Simulation summary

crystal	system	functional	remark	result
a-HfO₂ with a surface OH coverage of 6.7 per nm²	tetrakis(dimethylamido)hafnium adsorbed on a full inhibitor layer of isopropanol (bound by iPrOH + OH* → C3H7O* + H2O; 5.0 per nm²), less one molecule per cell,, A = 1.19 nm², P = 10 Pa	transition-state theory on r2SCAN+rVV10	not checked against measurements; one patch of a glass that a learned potential made; with estimated vibrations	log10 of the equilibrium fractional coverage by the intact molecule, ignoring reactions (250 °C) -9.1
amorphous SiO₂ surface with a Si-CH₃ density of 4.1 nm⁻²	(1-ethyl-1,4-cyclohexadiene)(ethylbenzene)ruthenium adsorbed, A = 1.45 nm² per cell	transition-state theory on HSE06-D3(BJ)//r2SCAN+rVV10	not checked against measurements; one patch of a glass that a learned potential made; the slab may have a lower form	Arrhenius activation energy of molecular desorption (250 °C) 0.74 eV; log10 of the rate constant of molecular desorption in s⁻¹ (150 °C) 9.5; log10 of the rate constant of molecular desorption in s⁻¹ (250 °C) 11.2; log10 of the rate constant of molecular desorption in s⁻¹ (350 °C) 12.3; log10 of the rate constant of molecular desorption in s⁻¹ (450 °C) 13.1